Formula & Space group & Case & Theory & Result \\
\hline
PbSiGe$_6$ & I$\bar{4}$ & +3% isotropic strain within the (001) plane & TASK & electronic DOS in a window of about ±0.2 eV centered on the Fermi energy 0.005 states/eV per atom \\
ZnPd2In & Fm-3m & - & LAK & electronic DOS in a window of about ±0.2 eV centered on the Fermi energy 0.355 states/eV per atom; mean carrier speed at the Fermi energy 10.38 10⁵ m/s \\
InBi (indium bismuthide) & P4/nmm & - & r²SCAN+D3(BJ) & electronic DOS in a window of about ±0.2 eV centered on the Fermi energy 0.221 states/eV per atom; mean carrier speed at the Fermi energy 6.451 10⁵ m/s \\
CuNiIrBa & R3m & +0.8% isotropic strain within the (0001) plane & HISS & electronic DOS in a window of about ±0.2 eV centered on the Fermi energy 0.249 states/eV per atom; strain energy E$_s$ 2.423 meV per atom; avg. in-plane stress (+ = tension) 2.352 GPa \\
Ga5N2PAs2 & R3m & on the lattice of Al5N2PAs2 & rev-vdW-DF2 & electronic DOS in a window of about ±0.2 eV centered on the Fermi energy 0.080 states/eV per atom \\
Al$_4$TiY & F$\bar{4}$3m & - & DFT (r2SCAN) & electronic DOS in a window of about ±0.2 eV centered on the Fermi energy 0.447 states/eV per atom; direction-averaged Drude plasma frequency 2.662 eV; orientation-averaged ρλ product 25.71 10⁻¹⁶ Ω m² \\
AuIn$_4$Sb$_5$ & Imm2 & keeping the In$_4$GaSb$_5$ lattice & r²SCAN+SOC & electronic DOS in a window of about ±0.2 eV centered on the Fermi energy 0.455 states/eV per atom \\
Al$_2$Ti$_2$CN & Imm2 & - & r²SCAN+SOC & electronic DOS in a window of about ±0.2 eV centered on the Fermi energy 0.471 states/eV per atom \\
Pd2Pt2Al & C2/m & - & DFT (r2SCAN) & electronic DOS in a window of about ±0.2 eV centered on the Fermi energy 0.749 states/eV per atom; G$_{Hill}$ 47.39 GPa; Young's modulus E in the Hill approximation 132.4 GPa; Poisson's ratio (Voigt–Reuss–Hill average) 0.397; longitudinal sound velocity v$_l$ (polycrystalline) 4.423 km/s; aggregate shear-wave velocity V$_S$ 1.829 km/s \\
AlZnPd$_4$Zr$_2$ & P$\bar{3}$m1 & - & hybrid DFT (HSE06) & electronic DOS in a window of about ±0.2 eV centered on the Fermi energy 0.544 states/eV per atom \\
B2 MgAu & - & - & DFT (PBEsol) & electronic DOS in a window of about ±0.2 eV centered on the Fermi energy 0.281 states/eV per atom; mean carrier speed at the Fermi energy 13.42 10⁵ m/s \\
Y3Au2Ga & P4/mmm & - & DFT (r2SCAN) & electronic DOS in a window of about ±0.2 eV centered on the Fermi energy 0.527 states/eV per atom; direction-averaged Drude plasma frequency 4.220 eV; in-plane Drude plasma frequency 4.408 eV; Drude ħω_p (c-axis component) 3.814 eV; orientation-averaged ρλ product 16.06 10⁻¹⁶ Ω m²; ρλ figure of merit for basal-plane transport 15.13 10⁻¹⁶ Ω m² \\